First-principles data

Q: What does hybrid DFT (HSE06) give for Sc3Co2Ga [P4/mmm, #123] (-1.2% uniaxial strain along [001])?
A: The magnetization M is 0.24 μ_B/atom.

Q: What does B1WC give for Ba2LaRuO6 [R-3] (+1% uniaxial strain along [0001]) (remark: not the ground state)?
A: The magnetization M is 0.30 μ_B/atom.

Task: estimate the WC result for IrNi [Pm-3m, #221] (on the lattice of IrAl).
Answer: magnetization M 0.00 μ_B/atom

Q: What does r2SCANh give for SrVF6 [R-3m] (+2% biaxial strain in the (11-20) plane, other dimensions held)?
A: The magnetization M is 0.12 μ_B/atom.

Task: estimate the v2-sregTM result for Fe4Ni5 [I4/mmm, #139].
Answer: magnetization M 1.61 μ_B/atom

Task: estimate the DFT (r2SCAN) result for BaMnSO [P2_1/m, #11] (on the lattice of BaCoSO).
Answer: magnetization M 0.00 μ_B/atom

Task: estimate the DFT-PBEsol result for CrFe4 [I4/mmm, #139].
Answer: magnetization M 1.61 μ_B/atom

Task: estimate the DFT-PBEsol result for Re3S3SeTe2 [Cm, #8].
Answer: magnetization M 0.10 μ_B/atom

Task: estimate the SOGGA result for AgCoP [P4/nmm, #129].
Answer: magnetization M 0.14 μ_B/atom

Task: estimate the TASK result for MnAl2S2Se2 [P1, #1].
Answer: magnetization M 0.71 μ_B/atom

Q: What does hybrid DFT (HSE06) give for TaNbMn [Imma, #74] (remark: doubtful: it relaxed to a cell whose proportions differ from the given one's by over 8%)?
A: The magnetization M is 0.64 μ_B/atom.

Task: estimate the MS-PBEl result for CoNiAgIr [Pmm2] (+1% uniaxial strain along [010], other dimensions held).
Answer: magnetization M 0.85 μ_B/atom

Task: estimate the hybrid DFT (HSE06) result for Ca2VO3 [Immm, #71] (+1.6% uniaxial strain along [010], other dimensions held).
Answer: magnetization M 0.00 μ_B/atom

Task: estimate the DFT (LDA) result for gamma′-TiCo3 (-2.4% biaxial strain in the (110) plane).
Answer: magnetization M 0.10 μ_B/atom

Task: estimate the DFT (r2SCAN) result for ordered Zr0.5Ti0.5Zn2 [F-43m, #216] (+2.25% biaxial strain in the (001) plane).
Answer: magnetization M 0.43 μ_B/atom

Task: estimate the DFT (LDA) result for ZrPtCoAl [F-43m] (remark: not the ground state).
Answer: magnetization M 0.01 μ_B/atom

Task: estimate the DFT (r2SCAN) result for Cu2InO4 [I4_1/a, #88].
Answer: magnetization M 0.14 μ_B/atom

Q: What does DFT (r2SCAN) give for Er3InC [Pm-3m, #221] (on the lattice of Er3InO)?
A: The magnetization M is 1.81 μ_B/atom.

Q: What does optB88-vdW give for Co2Fe3 [C2/m] (+2.4% biaxial strain in the (001) plane, other dimensions held)?
A: The magnetization M is 2.26 μ_B/atom.

Q: What does r2SCANh give for CaInFeF6 [P312, #149]?
A: The magnetization M is 0.56 μ_B/atom.

Q: What does AM05 give for Mn2HfGeN4 [Cm, #8] (remark: not the ground state)?
A: The magnetization M is 1.25 μ_B/atom.

Task: estimate the r2SCAN+SOC result for LuOsH6 [R-3m, #166].
Answer: magnetization M 0.10 μ_B/atom

Q: What does optB86b-vdW+U give for MoTlOCl4 [C2, #5]?
A: The magnetization M is 0.14 μ_B/atom.

Q: What does r2SCAN+SOC give for Cr5Pt [Cmmm, #65] (remark: doubtful)?
A: The magnetization M is 0.65 μ_B/atom.

Task: estimate the hybrid DFT (HSE06) result for CaFeOS [P21] (+2.4% biaxial strain in the (100) plane).
Answer: magnetization M 0.00 μ_B/atom

Q: What does DFT-PBEsol give for Ba2V3O9 [P21] (+0.5% biaxial strain in the (001) plane)?
A: The magnetization M is 0.07 μ_B/atom.

Task: estimate the hybrid DFT (HSE06) result for Cs2MnCl5Br [I4mm, #107].
Answer: magnetization M 0.33 μ_B/atom

Q: What does BEEF-vdW give for Mg3Ru2Ag [P4/mmm]?
A: The magnetization M is 0.26 μ_B/atom.

Q: What does DFT (r2SCAN) give for FeCo2AlC [P4/mmm] (+2% biaxial strain in the (100) plane, other dimensions held)?
A: The magnetization M is 0.83 μ_B/atom.

Q: What does hybrid DFT (HSE06) give for MgMnO2 [P4/mmm, #123] (remark: not the ground state)?
A: The magnetization M is 1.25 μ_B/atom.

Task: estimate the DFT (r2SCAN) result for perovskite gadolinium scandium oxide (+1% uniaxial strain along [100]).
Answer: magnetization M 1.40 μ_B/atom

Task: estimate the hybrid DFT (HSE06) result for NiV [Pm-3m, #221].
Answer: magnetization M 1.50 μ_B/atom